Crystal  Symmetry  System  Functional  Remark  Result
O_i in a-Ga-Zn-O (Ga:Zn = 2:1)  -  at a site where it rests at charge 0 as a peroxide ion, with O bonded to Ga at 1.90 Å, and O bonded to Zn at 2.05 Å, Zn at 2.08 Å, Ga at 2.19 Å, Fermi level at the conduction band minimum, against ½O2  HISS  a learned potential made the glass; not checked against measurements, and a related check on crystals missed; one site in one model  formation energy of the defect in the 0 charge state 0.88 eV
a-InGaO (In:Ga = 2:1)  -  O vacancy with one H 2.7 Å away (charge 0; as H on metal; the missing O was bonded to 2 In and 2 Ga; the metals nearest to the vacant site are In at 1.9 Å, Ga at 2.1 Å, In at 2.2 Å, Ga at 2.5 Å and Ga at 3.6 Å)  HSE06 on r2SCAN geometries  not checked against measurements; a learned potential made the glass; this form is never the stable one in HSE06  standard deviation of the full EPR spectrum due to In, Ga and H hyperfine splittings 336.7 mT; square root of the second central moment of the full EPR spectrum due to In, Ga and H hyperfine interactions without the nucleus contributing most 25.0 mT; spin PR (fraction of the ~180-atom supercell) 0.042
reaction Al(iPr-amd)* → Al* + iPr-amd* on Al/Cu-terminated θ-CuAl2(101)  -  iPr-amd: N,N'-diisopropylacetamidinate  harmonic transition-state theory on RPBE//rev-vdW-DF2  the saddle has no imaginary mode on a rigid slab; the surface itself rearranges  log₁₀ of the forward rate constant kf (s⁻¹) at 200 °C 3.2; log₁₀ of the forward rate constant kf (s⁻¹) at 300 °C 4.7; log₁₀ of the forward rate constant kf (s⁻¹) at 400 °C 5.7; common logarithm of the rate constant of the back reaction in s⁻¹ per site, at 300 °C and unit coverages 11.2
monoclinic zirconium(IV) oxide  -  antimony on the zirconium site (Sb_Zr), M_tot = 0 μ_B at q = +1, M_tot = 1 μ_B at q = 0  HISS  one charge is never the lowest (negative U); the host also self-traps holes; such values missed their lab check  vertical emission energy for radiative hole capture at charge state 0 2.57 eV; vertical photoionization energy for hole emission from charge state +1 5.91 eV
monoclinic gallium sesquioxide  -  defect pair of an interstitial lithium atom and zinc on the gallium site (Li_i–Zn_Ga), Ga site (6 × O, 1.94–2.07 Å), q = 0  DFT-r2SCAN  -  Bader partial charge q on one gallium atom lying 3.0 Å from the defect center 1.87 e; Ga Bader charge averaged over 2 atoms located 3.1 Å from the center of the defect 2.00 e; Bader partial charge q on one oxygen atom lying 3.2 Å from the defect center -1.29 e; Ga Bader charge averaged over 2 atoms located 3.8 Å from the center of the defect 1.91 e; Bader partial charge q on one oxygen atom lying 4.2 Å from the defect center -1.30 e
reaction H2O* + F* → HF* + OH* on Ir(211) precovered with 12.8 F per nm²  -  in-plane cell area 1.09 nm²  optB88-vdW//rev-vdW-DF2  the same calculation in rev-vdW-DF2 missed its lab check on clean surfaces' barriers; the layer rearranges into a higher form than its reference, and a lower one may exist  barrier height from the separately adsorbed reactants 0.63 eV
one cobalt adatom on a 1×1 commensurate tantalum overlayer two atomic layers thick on Mo(110)  -  -  r2SCAN+rVV10  this method missed its lab check on metal adatoms; functionals disagree on its spin; the added element's arrangement is assumed  adsorption energy referenced to the isolated gas-phase atom (negative if bound) -4.571 eV
decomposition of Al(Me-amd)(C2H5)* to Al(C2H5)* + Me-amd* on the Al-terminated (100) face of NiAl  -  Me-amd: N,N'-dimethylacetamidinate  optB88-vdW//rev-vdW-DF2  this method puts whole depositions too far uphill  surface reaction energy ΔE, each adsorbate in its own cell -0.14 eV
α-Al2O3  R-3c  Cl on O's site next to a vacancy of Al, in its lowest form at each charge  DFT-r2SCAN  the supercell may bias an open shell's anisotropy; not checked against measurements  lowest principal value of the elastic dipole tensor for q = -1, EF = E_VBM (positive = expansive) 9.0 eV; intermediate principal component of the defect elastic dipole in charge state -1, Fermi energy at the valence-band maximum, positive for a defect that expands the host 12.2 eV; most positive principal value of the elastic dipole tensor for charge state -1, Fermi level pinned at the VBM (positive for an expansive defect) 22.5 eV
the reaction CH3OH* → CH3O* + H* on Ru(10-15) precovered with 1.8 (Cp) per nm²  -  1.69 nm² cell  RPBE//rev-vdW-DF2  any barrier to entering the layer is left out  Ea,app (from the gas-phase reactant) 0.41 eV
ZrSi2  Cmcm  Nb migration by the vacancy mechanism, on Zr's site, paired with a vacancy of Zr, axes c < a < b, rich limits set by the pure elements or spontaneous vacancies, ignoring other compounds  DFT-r2SCAN  this method missed its lab check; diffusion in real samples may be far faster  Q with thermal equilibrium vacancies (Zr-rich limit) 8.27 eV; Q with thermal equilibrium vacancies (Si-rich limit) 6.68 eV
clean Cu(111) surface  -  C atom (in CO; bonded to O, and to 3 Cu of the surface) of the adsorbed product of the step Ni(CO)4 → Ni(CO)3* + CO*, adsorbate coverage of 1.14 per nm²  r2SCAN+rVV10  the product may have lower forms  C–O bond length 1.16 angstrom; smallest r(C–Cu) to a substrate atom 2.02 angstrom; length of the longest bond from carbon to surface copper 2.03 angstrom; vertical distance above the highest heavy atom of the adsorbate-free surface 1.5 angstrom
Si3H8* + Cl* → SiH3SiH2SiH2* + HCl* on Si-terminated tetragonal MoSi2(112) at a precoverage of 8.1 Cl/nm²  -  in-plane cell area 1.24 nm²  optB88-vdW//rev-vdW-DF2  the same calculation in rev-vdW-DF2 missed its lab check on clean surfaces' barriers; the surface itself rearranges; the layer has a lower arrangement that the search missed; the barrier may be too high, as the path starts above the reactants' lowest state; the layer rearranges into a higher form than its reference, and a lower one may exist; may include a further rebuilding of the surface  barrier height from the separately adsorbed reactants 2.25 eV
interstitial O near the interface of Al2O3 on cation-terminated In0.5Ga0.5As(001)  -  3.0 Å into the In0.5Ga0.5As from interface 2, the lower cation-terminated (001) face of In0.5Ga0.5As against Al2O3, bonded to 1 As + 1 Ga at charge 0, bonded to 2 Al + 1 Ga at charge -2  DFT-r2SCAN  one site in one model; shallow levels aren't counted  sole stable charge state within the In0.5Ga0.5As band gap 0.00 e
Rh (elemental rhodium)  Fm-3m  Ti_Rh-O_i pair, pair at 1.87 Å in a cell of 108 lattice sites, no bridging host atoms, 3 Rh in the first shell of O  DFT-r2SCAN  not checked against measurements; the interaction reaches far, so further shells and periodic images may matter  pair binding energy (positive when binding is favorable) 0.828 eV
Ga vacancy near the HfO2/GaN(0001) interface  -  d = 6.1 Å from interface 1 into GaN, (0001) Ga-face of GaN abutting HfO2, NN: 4 N  DFT-HSE06  one site in one model; a metastable level; a broken-symmetry spin state; this method missed its lab check  thermodynamic charge-state transition energy (+1/0) from the valence band top of GaN 0.71 eV; distance below the GaN CBM of the Fermi level at which charge states +1 and 0 have equal formation energy 2.51 eV; trap energy ET − EV for the +1/0 transition, with respect to the a-HfO2 valence band 1.82 eV; trap depth below the conduction band of amorphous HfO2, +1/0 transition 3.73 eV
a single Cu adatom on Fe(100)  -  -  RPBE  -  nearest-neighbor Fe distance at the saddle point of the minimum-barrier hop 2.40 angstrom; vertical distance above the clean surface's outermost atom at the saddle of the minimum-barrier hop 1.98 angstrom; QTAIM (Bader) charge at the saddle point of the lowest-barrier hop -0.22 e; absolute Hirshfeld spin moment of the adatom at the saddle point of the easiest hop 0.13 Bohr magnetons
bare (100)-oriented germanium surface with asymmetric dimers in a primitive (2×2) pattern  -  N atom (bonded to H and 2 Si, and to Ge of the surface) of intact adsorbed SiMe3(NHSiMe3), adsorbate coverage of 0.78 per nm²  r2SCAN+rVV10  -  N–H bond length 1.03 angstrom; N–Si bond length 1.83 angstrom; adsorbate–substrate bond distance d(N–Ge) 2.22 angstrom; vertical distance above the highest heavy atom of the adsorbate-free surface 1.7 angstrom
Si–Si scission by aqueous NH4⁺/HF2⁻ in SiH2(OH)-SiH3 (Si cluster model)  -  with 3 extra waters treated explicitly, 1 mol L⁻¹ preassembled etchant, via an associative path other than the lowest path identified  ωB97M-V/SMD//B3LYP-D4  this method missed its lab check  effective activation Gibbs energy at 25 °C (maximum rise above the lowest preceding minimum, reactants included) 76.8 kJ/mol
SrO-terminated tetragonal SrTiO3(001), hydroxylated, bearing 3.3 μ2-OH between Sr pairs and 3.3 lattice OH per nm²  -  etch step *Sr + *OH + HF(g) + HF(g) → *Sr-F + HF(g) + H2O(g) (HF turning OH into H2O, with a second HF as the proton's relay, with its F going to Sr), surface area of 1.21 nm² per cell  HSE06-D3(BJ)//r2SCAN+rVV10  not checked against measurements; a better way to the gas may need less; other bonds change too; the surface is metastable, as it has a lower form  energy required to desorb both product molecules into the gas phase 2.82 eV
P diffusing outward at the Si-terminated (111) surface of TiSi2 in the C54 structure  -  axes a < b < c, 1.5 P atoms/nm², from its most stable site 2.15 to 4.3 Å deep to that up to 2.15 Å deep  rev-vdW-DF2  not checked against measurements; the clean surface is partly reconstructed; metastable, as a structure with a displaced host atom lies over 1 eV lower; the saddle leads to a state with a displaced host atom; not the effective barrier, as the route passes a lower minimum that would trap the atom  energy of the saddle point relative to the starting site, without zero-point energy 0.01 eV
Br2-induced oxidation in water of the Al–P linkage in an AlCl2(H2O)–PH2 cluster representing AlP  -  extra explicit H2O: 3, etchant: 1 mol/L, reaction type: multistep oxidation  ωB97M-V/SMD//B3LYP-D4  this method missed its lab check; rough, as its top isn't a saddle; the metal has fewer neighbors than in many solids, so may react far more easily than its film; the metal may hold too few waters; ωB97M-V's barriers on metals are below measured ones  gas-phase electronic energy component of the Gibbs free energy of activation at 25 °C 32.3 kJ/mol; continuum solvation contribution to the Gibbs energy of activation at 25 °C -30.4 kJ/mol; ZPE contribution to ΔG‡ at 25 °C 0.9 kJ/mol; thermal enthalpy contribution to ΔG‡ at 25 °C -3.0 kJ/mol; entropy term (-TΔS) of the free energy barrier at 25 °C 4.3 kJ/mol
InGaZnO4 (indium gallium zinc oxide)  P2/m  defect pair of an oxygen interstitial and a gallium-on-zinc antisite (O_i–Ga_Zn), cation-ordered structure, total magnetic moment 0 μB for q = +1 and 1 μB for q = 0, metastable configuration at q = +1  DFT-HSE06  one charge is never the lowest (negative U); the pair isn't bound at some charges  configuration-coordinate difference ΔQ between the q = +1 and q = 0 equilibrium geometries 6.03 amu^½ Å; peak atomic displacement for the +1/0 charge-state pair 0.88 angstrom
O vacancy defect near the polar-face SiO2/4H-SiC interface, model no. 3  -  0.8 Å deep in amorphous SiO2 measured from interface 1, SiO2 on the (0001) Si face of 4H-SiC, site bonded to 2 Si atoms  DFT-HSE06  one site in one model; one charge is only metastable; the carrier is trapped on other atoms nearby; this method missed its lab check  thermodynamic charge-state transition energy (0/-1) measured from the valence band top of 4H-SiC 3.52 eV; thermodynamic charge-transition level ε(0/-1) below the conduction-band minimum of 4H-SiC -0.38 eV; trap energy ET − EV for the 0/-1 transition, with respect to the a-SiO2 valence band 6.07 eV; trap depth below the conduction band of amorphous SiO2, 0/-1 transition 1.40 eV
a-InZnO (In:Zn = 2:1)  -  O atom (bonded to 3 In; to 2 In and 1 Zn without the defect; 3.57 Å from the defect) at an O vacancy holding one H (charge +1; as H on metal; the missing O was bonded to 3 In and 1 Zn; nearest metals In at 2.3 Å, In at 2.4 Å, In at 2.4 Å, Zn at 2.7 Å and In at 2.9 Å)  DFT-r2SCAN  not checked against measurements; a learned potential made the glass; the structure isn't a minimum in HSE06; includes a lasting rearrangement of the glass; without the cell's charged background, about 0.2 eV higher per unit of positive charge; with the core hole its sign may differ  ΔEB(O 1s, initial state) with respect to the pristine-film O average -0.52 eV; initial-state ΔBE(O 1s) vs. the same atom without the defect -0.34 eV
a-Si3N4 with F and NH (rearranged structure)  -  one impact of a neutral 25 eV He atom, normal incidence at 0 K, aimed 0.1 Å off the highest Si, the path missing an F 0.6 Å above the top by 0.69 Å and an Si 0.8 Å below the top by 0.10 Å, z measured downward from the host's highest atom, negative above it  r2SCAN molecular dynamics  one trajectory, not a mean; a learned potential made the glass  potential energy change ΔV at 0.4 fs along the trajectory 0.01 eV; potential energy change ΔV at 2.2 fs along the trajectory 0.08 eV; potential energy change ΔV at 4.1 fs along the trajectory 1.06 eV; potential energy change ΔV at 6.1 fs along the trajectory 8.23 eV; potential energy change ΔV at 7.1 fs along the trajectory 11.72 eV; potential energy change ΔV at 8.7 fs along the trajectory 6.61 eV
a-InZnO (In:Zn = 1:5)  -  O atom (neighbours Zn at 1.97 Å (which has 4 O), Zn at 2.01 Å (4 O), Zn at 2.02 Å (3 O), Zn at 2.06 Å (5 O); 2.65 Å from the defect) at an O vacancy holding one H (charge -1; as H on metal; the missing O was bonded to 1 In and 3 Zn; nearest metals Zn at 1.8 Å, Zn at 2.0 Å, Zn at 2.2 Å, In at 2.7 Å and Zn at 3.0 Å)  LAK on r2SCAN geometries  such values missed their lab check; a learned potential made the glass; it may ionize in a larger cell; metals trap two of the electrons, and in HSE06 such forms are almost never as stable as charge +1; includes a lasting rearrangement of the glass  oxygen-17 quadrupolar coupling C_Q -2.10 MHz; electric field gradient asymmetry parameter 0.83
S diffusion along the coincidence interface of Cu(001) with TiN(001)  -  matched at 13:9 surface cells, rotated by 33.7°, TiN strained by 1.5% and 1.5%  RPBE  the same calculation in r2SCAN missed its lab check; an idealized interface  activation energy for migration of the S–vacancy pair on Cu sites along [110] 0.73 eV; activation energy for migration of the S–vacancy pair on Cu sites along [-110] 0.73 eV; Em of the S interstitial/interstitialcy along [110] 1.04 eV; Em of the S interstitial/interstitialcy along [-110] 1.04 eV
acid-base equilibrium Ba(C6H5O2)(H2O)8⁺ = Ba(C6H4O2)(H2O)6⁰ + 2 H2O + H⁺ in aqueous medium  -  ligand, in any protonation state: catecholate  ωB97M-V/SMD//B3LYP-D4 with 12 explicit outer waters  this method missed its lab check; the method's mean absolute error on like measurements is 1.6 log units  pKa value at 25 °C 12.3; ΔrG° at 25 °C 70.0 kJ/mol
magnesium aluminium oxide spinel  Fd-3m  phosphorus on the aluminum site (P_Al), using elemental reference phases for the atomic chemical potentials  rev-vdW-DF2 with HSE06 band edges  not checked against measurements  ΔHf (EF = E_VBM + Eg/2) 4.85 eV; favoured charge state with the Fermi energy at the middle of the band gap 2 e
(101) surface of α-cristobalite SiO2 with a single-silanol density of 4.9 nm⁻²  -  C atom (in C6H18N3Zr; bonded to 3 H and C; one of 2 alike) of the adsorbed product of the step O-Zr(NEtMe)3* + NH3 → O-Zr(NH2)(NEtMe)2* + HNEtMe (earlier: Zr(NEtMe)4 binds at O-H and loses NEtMe as HNEtMe), adsorbate coverage of 0.61 per nm²  PBEsol ΔSCF on r2SCAN+rVV10 geometries  its lab check passed, but had no case like this; the product may have lower forms  C 1s binding energy (referenced to the vacuum level of the adsorbate-free surface, calibrated to one measured line) 289.80 eV
fully strained Al0.25Ga0.75N epilayer on GaN(0001)  -  Ga atom (bonded to 3 N at 1.86 to 1.87 Å; 2.4 Å from the defect's centre; 6.0 Å into the GaN from the interface at the Ga face (0001) of GaN) at an N vacancy (charge +3; 6.2 Å into the GaN from the interface at the N face (000-1) of GaN) in a stack  HSE06 ΔSCF  atoms' shifts narrowly missed their lab check; one small model of the interface; the alloy is an ordered stand-in  change in the same atom's Ga 2p binding energy on introducing the defect 1.96 eV